r²SCAN+U+rVV10 gives a (01-12)-oriented surface of RbFe(CO3)(SeO3) [R3, No. 146] a surface energy σ of 0.4 J m-2.

r²SCAN gives the (120) surface of CdGeN2 [Pna21] a surface energy σ of 1.6 J m-2.

r²SCAN+rVV10 gives a (0001)-oriented surface of potassium carbide KC6 [P6_3/mmc, No. 194] (another cut) a surface energy σ of 0.4 J m-2.

GGA-PBEsol predicts that a (311)-oriented surface of Sc-Hf-Os compound ScHfOs2 [Fm-3m, No. 225] has a surface energy σ of 2.7 J m-2.

r²SCAN+D4 predicts that a (001)-oriented surface of vanadium molybdenum selenide V6MoSe14 [Cm, No. 8] has a surface energy σ of 0.2 J m-2.

r²SCAN gives a (10-12)-oriented surface of Ho-Sc-Os compound HoScOs4 [P6_3mc, No. 186] a surface energy σ of 2.4 J m-2.

r²SCAN gives the (001) surface of Ti2TaPtC2Bi [P2/m] a surface energy σ of 0.2 J m-2.

r²SCAN predicts that a (101)-oriented surface of nickel iridium silicide NiIr3Si2 [P-4m2, No. 115] (no spin) has a surface energy σ of 2.1 J m-2.

r²SCAN predicts that the (10-2) surface of V3Mn5Si16 [P21/m] has a surface energy σ of 1.6 J m-2.

r²SCAN gives the (10-11) surface of ReB2-type WB2 [P63/mmc] a surface energy σ of 3.5 J m-2.

r²SCAN+rVV10 predicts that a (201)-oriented surface of Ti-Pt-Pb-Sn compound Ti2Pt2PbSn [P-4m2, No. 115] (remark: may be polar) has a surface energy σ of 1.9 J m-2.

r²SCAN+rVV10 gives a (312)-oriented surface of lithium indium iodide LiInI2 [I-42d, No. 122] (remark: perhaps lowered by a distortion) a surface energy σ of 0.2 J m-2.